When NiAu3Bi8 in R-3, rhombohedral is calculated with r²SCAN+rVV10, the average Bader volume of Ni is 15.2 Å³, the average Bader volume of Au is 25.1 Å³ and the average Bader volume of Bi is 28.4 Å³.

When Sr2Rh2Al3 in C2/m, monoclinic is calculated with r2SCAN, the ρλ along the worst axis is 35.6 ×10⁻¹⁶ Ω m².